DFT results

With r²SCAN ΔSCF on r²SCAN+rVV10 geometries, we obtain for an O atom (bonded to H and O, and to Cu of the surface) of intact adsorbed H2O2 on clean (111) surface of copper (coverage 1.14 per nm²) (remark: not checked against measurements; at best metastable, as a reacted form is lower) an O 1s core-level shift relative to O bonded to H and O in gas-phase H$_2$O$_2$ (adsorbate-free surface's work function added) of -2.95 eV, an initial-state part of the O 1s shift (relative to O bonded to H and O in gaseous H2O2, after adding the adsorbate-free surface's work function) of 1.38 eV and a final-state (screening) part of the O 1s shift (relative to O bonded to H and O in gaseous H2O2, after adding the adsorbate-free surface's work function) of -4.33 eV. With r²SCAN ΔSCF, we obtain for an O interstitial in m-HfO$_2$ (charge -2, atom: O with 3 Hf at 2.07 to 2.17 Å and 5 O at 2.34 to 2.60 Å, part of the defect) (remark: such values missed their lab check) an O 1s XPS chemical shift vs. the mean of all oxygen sites in the defect-free crystal of -1.52 eV, an O 1s BE shift due to initial-state effects, relative to the pristine bulk value averaged over O sites of -1.35 eV and a final-state contribution to the O 1s core-level shift relative to the average over O sites in the perfect crystal of -0.17 eV. Calculations on an O atom (in C7H11HfO2; bonded to H and Hf; accepting an H bond from O, donating an H bond to O) of the adsorbed product of the step O-Hf(MeCp)2(OMe)* + H2O → O-Hf(MeCp)(OH)(OMe)* + MeCpH (earlier: Hf(MeCp)2Me(OMe) binds at O-H and loses Me as CH4) on α-cristobalite SiO2(101) with 4.9 single silanols per nm² (coverage 0.61 per nm²) with PBEsol ΔSCF on r²SCAN+rVV10 geometries (remark: not checked against measurements; the product may have lower forms) yield an O 1s chemical shift referenced to the oxygen atom bonded to 2 H in the free H$_2$O molecule of -2.59 eV. Calculations on an O atom (bonded to H and C) of intact adsorbed HCOOH on clean (0001) surface of ruthenium (coverage 0.99 per nm²) with PBEsol ΔSCF on r²SCAN+rVV10 geometries (remark: not checked against measurements; at best metastable, as a reacted form is lower) yield a binding-energy shift ΔE$_b$ of the O 1s photoemission peak after adding the work function of the surface without adsorbates, taking O attached to H and C in gas-phase HCOOH as zero of -2.45 eV. Calculations on the mean line of the regular O atoms inside the amorphous SiO2 in a stack of non-crystalline SiO$_2$ on the (010) plane of beta-phase Ga$_2$O$_3$ with r²SCAN ΔSCF on HSE06 geometries (remark: one small model of the interface; includes this model's interface dipole) yield an O 1s core-level shift relative to the mean binding energy inside the β-Ga$_2$O$_3$ of 1.05 eV. Calculations on an O atom (bonded to C; one of 2 alike) of intact adsorbed CoCp(CO)2 on clean NiAl(110) surface (coverage 1.08 per nm²) with RPBE ΔSCF on r²SCAN+rVV10 geometries (remark: not checked against measurements) yield a core-level O 1s binding-energy shift (relative to O bonded to C in gaseous CoCp(CO)2, after adding the adsorbate-free surface's work function) of -2.99 eV. Calculations on an O atom (of a hydroxyl; neighbours Zn at 2.08 Å (which has 4 O), Zn at 2.08 Å (5 O), In at 2.18 Å (5 O); H at 0.988 Å; 0.99 Å from the defect) at interstitial H (charge +1; as a hydroxyl; nearest metals Zn at 2.5 Å, Zn at 2.6 Å, Ga at 2.7 Å, In at 2.7 Å and In at 2.9 Å) in amorphous InGaZnO_x (In/Ga/Zn molar ratio 2/2/1) with HSE06 ΔSCF on r²SCAN geometries (remark: a learned potential made the glass; without the cell's charged background, about 0.2 eV higher per unit of positive charge) yield an O 1s chemical shift in binding energy, referenced to the average of all O sites in the defect-free film of 1.38 eV. With PBEsol ΔSCF on HSE06 geometries, we obtain for an O atom (bonded to 2 Si at 1.61 to 1.62 Å with an angle of 146°; 2.5 Å into the amorphous SiO2 from the Si/SiO2 interface at the channel's upper face) in a stack of ZrO2/SiO2 on Si(001) (remark: atoms' shifts narrowly missed their lab check; one small model of the interface) an O 1s core-electron binding-energy shift ΔE$_b$ against the interior average of the amorphous SiO$_2$ on the top face of the channel of 0.00 eV, an initial-state (IS) core-level shift ΔE$_{IS}$ of O 1s, with the mean binding energy inside the amorphous SiO$_2$ on the channel's top face taken as zero of -0.05 eV and a screening term in ΔE$_B$(O 1s), with zero at the interior mean of the a-SiO$_2$ film on the top surface of the channel of 0.05 eV. With PBEsol ΔSCF on HSE06 geometries, we obtain for an O atom (bonded to 2 Si at 1.65 Å with an angle of 129°; 2.7 Å from the defect's centre; 1.0 Å into the Si from the interface) at a Si dangling bond (backed by three Si, a centre of the Pb family) with added OH (charge 0; 0.3 Å into the Si from the interface) in a stack of Si(001) with an overlayer of SiO$_2$ (model 3) (remark: atoms' shifts narrowly missed their lab check; one small model of the interface; includes a wider rearrangement of the stack; atoms move off their sites) an O 1s core-level shift relative to the same atom in the defect-free structure of 0.43 eV, an O 1s chemical shift due to initial-state effects, relative to the same atom in the defect-free system of 0.49 eV and a final-state component of the O 1s CLS vs. the same atom in the defect-free cell of -0.06 eV. With LAK ΔSCF on r²SCAN geometries, we obtain for an O atom (of a hydroxyl; neighbours Zn at 2.02 Å (which has 4 O), Zn at 2.09 Å (5 O), In at 2.17 Å (6 O); H at 0.996 Å; 1.0 Å from the defect) at interstitial H (charge +1; as a hydroxyl; nearest metals Zn at 2.4 Å, In at 2.6 Å, Zn at 2.6 Å, Ga at 2.7 Å and In at 2.8 Å) in amorphous In-Ga-Zn oxide (In:Ga:Zn = 2:1:1) (remark: a learned potential made the glass; includes a lasting rearrangement of the glass; without the cell's charged background, about 0.2 eV higher per unit of positive charge) an O 1s chemical shift in binding energy, referenced to the average of all O sites in the defect-free film of 1.13 eV. Calculations on an O atom (neighbours Ga at 1.82 Å (which has 3 O), Zn at 1.97 Å (4 O), In at 2.26 Å (6 O); 1.74 Å from the defect) at an O vacancy (charge 0; the missing O was bonded to 1 In, 1 Ga and 1 Zn; nearest metals Ga at 1.4 Å, Zn at 2.0 Å, In at 2.0 Å, In at 3.3 Å and Zn at 3.4 Å) in amorphous InGaZnO_x (In/Ga/Zn molar ratio 2/3/1) with HSE06 ΔSCF on r²SCAN geometries (remark: not checked against measurements; a learned potential made the glass) yield an O 1s chemical shift in binding energy, referenced to the average of all O sites in the defect-free film of -0.67 eV. With HSE06 ΔSCF on r²SCAN geometries, we obtain for an O atom (neighbours Ga at 1.80 Å (which has 4 O), Zn at 1.97 Å (4 O), In at 2.30 Å (6 O); 2.45 Å from the defect) at interstitial H (charge -1; as H on metal; nearest metals In at 1.8 Å, Ga at 2.4 Å, Zn at 2.6 Å, Zn at 2.7 Å and Ga at 3.3 Å) in amorphous InGaZnO_x (In/Ga/Zn molar ratio 1/1/4) (remark: not checked against measurements; a learned potential made the glass; usually not the lowest form at this charge; without the cell's charged background, about 0.2 eV higher per unit of positive charge) an O 1s chemical shift in binding energy, referenced to the average of all O sites in the defect-free film of -0.31 eV.